Calculated properties

[r2SCAN+rVV10] H2 adsorbed on bare bixbyite In2O3(111), coverage 0.56 per nm², intact: minimum non-bonding separation of adsorbate H from surface In = 2.85 Å, maximum change in H–H bond length upon adsorption = 0.009 Å